tetragonal MgCdGe2P4 (I-4), phosphorus-site silicon, 1/16 substitution by r²SCAN → cell parameter a 5.774 Å, lattice constant c 10.75 Å, mean distance between the dopant and its 4 nearest neighbours 2.507 Å, volume change per atom 0.703 %
tetragonal CaGa4 (I4/mmm), (100) face, film 13.0 angstroms in thickness by PBEsol+D3(BJ) (remark: doubtful: it includes the strain energy of another functional's geometry) → surface energy per unit area 1.11 J/m²
orthorhombic Y2HfO5 (Cmcm), (001) face, film 5.4 angstroms in thickness by HSE06@PBE → CBM depth below vacuum 1.26 eV
monoclinic Ga3AlAs3Sb (Cm) by GGA-PBEsol → reflectivity R(λ = 589 nm) 43.44 %, refractive index n (λ = 589 nm) 4.531, optical constant k at λ = 589 nm 1.205, refractive index n (λ = 193 nm) 0.968, optical constant k at λ = 193 nm 2.504
rhombohedral MgVF6 (R-3), fluorine-site chlorine, 1/24 substitution by SOGGA (remark: doubtful: the cells may differ in a second way, such as a distortion that only some of them made, so their differences needn't come from the stated change) → DOS within ~0.4 eV of EF 0.491 states/eV per atom
Mg2CrCo3S8 (R-3m), neutral Mg vacancy, 28-atom cell by r2SCAN+rVV10 (remark: not the ground state) → total magnetization of the cell 4 μB, maximum spin magnetic moment on a single atom 2.804 μB
orthorhombic W3RhB3 (Cmcm), neutral boron self-interstitial, pure-element reservoirs, 42-atom supercell by r²SCAN → energy of formation 3.37 eV
trigonal HgZn2S2Se (P3m1) by PET-MAD-S 1.6+D3(BJ) (machine-learned potential) → formation energy from the elements -0.70 eV atom⁻¹
tetragonal MgHfCd2 (P4/mmm) by r²SCAN → cell parameter a 4.705 Å, lattice constant c 3.730 Å, mass per unit volume 8.599 g cm⁻³, average nearest-neighbor distance ⟨dNN⟩ 3.002 Å, mean Cd–neighbor distance (14 nearest neighbors) 3.199 Å
tetragonal WRh (P4/mmm), (110) face, film 5.8 angstroms in thickness by MS-PBEl → DOS within ~0.2 eV of EF 1.031 states/eV per atom
rhombohedral FrLuSe2 (R-3m), (11-20) face, film 10.3 angstroms in thickness by HSE → calculated lowest direct band-gap energy E_dir 2.518 eV
hexagonal LaZnSi (P6_3/mmc), (11-20) face, film 8.3 angstroms in thickness by HSE → electron work function 3.36 eV
cubic FrAt (Pm-3m), neutral astatine-site vacancy, calculated in a cell of 32 atoms by GGA-PBEsol (remark: doubtful: the moment doesn't fit the electron count, so bands are partly filled on this k-mesh) → total magnetization of the cell 0.755 μB, maximum spin magnetic moment on a single atom 0.007 μB
Hf4GaSnN2 (P-6m2), (11-20) surface, 8.0 Å film by GGA-PBEsol → surface energy per unit area 1.91 J/m²
Na2In2SiS6 (Cc), Al substituting for Si, 1 in 4 by HSE → calculated widest DOS gap near the Fermi level EF 1.786 eV, calculated HOMO-LUMO gap 1.621 eV, total magnetization of the cell 1 μB, maximum spin magnetic moment on a single atom 0.347 μB [observed: undoped Na2In2SiS6 (monoclinic, Cc): band gap 3.27 eV]
tetragonal Ta8Au (I4/mmm), (001) face, film 3.4 angstroms in thickness by GGA-PBEsol → DOS within ~0.2 eV of EF 1.442 states/eV per atom
monoclinic Co2Pd3Ni3 (Cm), palladium-site platinum (next to 2 Co, 5 Ni and 5 Pd), 1/9 substitution by r²SCAN → substitution energy -0.31 eV
Sr4Ag (Fdd2), (110) surface, 10.4 Å film by r²SCAN → surface energy per unit area 0.42 J/m²
orthorhombic Sc7Co2Se2 (Imm2), (010) face, film 20.7 angstroms in thickness by r²SCAN → surface energy per unit area 1.89 J/m²
TiNi2CuAl2 (Amm2), (010) surface, 4.2 Å film by EAM (force field) → surface energy per unit area 1.31 J/m²
orthorhombic Ba2In2O5 (Pmm2), neutral barium-site vacancy, calculated in a cell of 36 atoms by r²SCAN (remark: doubtful: the moment doesn't fit the electron count, so bands are partly filled on this k-mesh) → total magnetization of the cell 1.556 μB, maximum spin magnetic moment on a single atom 0.341 μB
Mg3YScCo2 (C2/m) by r²SCAN → calculated VBM–CBM gap 0.00 eV
trigonal CoCu3Al6 (P3m1), aluminum-site mercury (site 6 of 6), 1/18 substitution by AM05 (remark: doubtful: it includes the strain energy of another functional's geometry) → substitution energy 0.84 eV
tetragonal CaPt2AlSi (P4/nmm) by SOGGA → DOS within ~0.4 eV of EF 0.541 states/eV per atom
Sr2Te5Se (Cmm2) by r²SCAN (remark: doubtful) → me* 0.30 m0
monoclinic Sc2TiRu3Si3 (Cm), silicon-site nickel (next to 3 Ru, 4 Sc and 2 Ti), 1/9 substitution by HISS+SOC (remark: doubtful: the average over energy may be far from the value at the Fermi level itself, and can even change the other way) → DOS within ~0.4 eV of EF 0.113 states/eV per atom
Ti2SiAsTe2, neutral tellurium-site vacancy in a sheet, calculated in a cell of 24 atoms by BEEF-vdW → DOS within ~0.4 eV of EF 0.501 states/eV per atom
tetragonal Zr5ScSn2 (I4/mmm) by r²SCAN → bulk modulus B0 99 GPa
trigonal SrCaZn2Si2 (P-3m1) by GGA-PBEsol (remark: without LO-TO splitting) → ω_max(Γ) 311 cm⁻¹
stannite Cu2CdSiTe4 (I-42m), copper-site titanium, 1/8 substitution by r²SCAN (remark: doubtful: the moment doesn't fit the electron count, so bands are partly filled on this k-mesh) → calculated widest DOS gap near the Fermi level EF 0.318 eV, calculated HOMO-LUMO gap 0.000 eV
rutile GeO2 (P4_2/mnm) by optB88-vdW → calculated widest DOS gap near the Fermi level EF 1.871 eV, calculated HOMO-LUMO gap 1.871 eV [observed: band gap 4.68 eV (rutile)]
CsCdAs (P4/nmm), (100) surface, 13.8 Å film by HISS (remark: doubtful: it includes the strain energy of another functional's geometry) → surface energy per unit area 0.37 J/m²